Simulation summary

At the rev-vdW-DF2 level, the elementary step AlH(CH₃)₂Cl* + * → Al(CH₃)₂Cl* + H* on θ-CuAl₂(001) with Al termination (remark: this method puts whole depositions too far uphill; an adsorbate has partly split) shows a surface reaction energy ΔE, each adsorbate in its own cell of 0.19 eV.
At the harmonic transition-state theory on rev-vdW-DF2 level, the reaction SiClF2* → SiClF* + F* on Si-terminated C54-TiSi2(111) (remark: this method missed its lab check on barriers) shows a log₁₀ of the forward rate constant kf (s⁻¹) at 200 °C of 8.0, a log₁₀ of the forward rate constant kf (s⁻¹) at 300 °C of 8.8, a log₁₀ of the forward rate constant kf (s⁻¹) at 400 °C of 9.3 and a log₁₀(k_−1/s⁻¹), reverse step, per site with θ = 1 for each reacting adsorbate, T = 300 °C of 11.8.